At the transition-state theory on rev-vdW-DF2//r2SCAN+rVV10 level, the reaction MoCl5 → MoCl4* + Cl* at a full inhibitor layer of (dimethylamino)trimethylsilane (bound by SiMe3(NMe2) → SiC5H14N* + ½ H2; 2.0 per nm²) on clean (100) facet of Cu (1.01 nm² surface unit cell, gas-phase pressure of 10 Pa) (remark: not checked against measurements; an unconfirmed saddle; with estimated vibrations) shows a log10(k_rev/s⁻¹) at 400 °C of 8.3 and a log10 of the reaction probability at 400 °C of -3.0.

At the transition-state theory on rev-vdW-DF2//r2SCAN+rVV10 level, the reaction Ir(acac)3 → IrC5H7O2* + C5H7O2* + C5H7O2* (in which further bonds part too; Ir(acac)3 = tris(acetylacetonato)iridium) on clean TiN(100) (1.78 nm² surface unit cell, gas-phase pressure of 10 Pa) (remark: this method missed its lab check on sticking probabilities; a structure isn't fully relaxed; other bonds change too) shows a log10(k_rev/s⁻¹) at 250 °C of -8.2.

At the transition-state theory on rev-vdW-DF2//r2SCAN+rVV10 level, the reaction C3H4F3S* → C3H4F3* + S* at a full inhibitor layer of CF3C2H4SH (bound by CF3C2H4SH → C3H4SF3* + ½ H2; 6.1 per nm²) on clean (110) facet of W (surface cell area 1.48 nm²) (remark: r2SCAN+rVV10 missed its lab check on layers' densities and losses; the products may lie far above their lowest places; the top and products are at different molecules of the layer; with estimated vibrations) shows a log10(k_rev/s⁻¹) at 250 °C of 4.1.

At the transition-state theory on r2SCAN+rVV10 level, the reaction RuO4 → RuO3* + O* on clean (101̄0) facet of Ru (0.92 nm² surface unit cell, gas-phase pressure of 10 Pa) (remark: this method missed its lab check on sticking probabilities; a higher saddle may lie on the way; other bonds change too; r2SCAN+rVV10's magnetism here may be an artefact) shows a log10(k_rev/s⁻¹) at 250 °C of 9.7.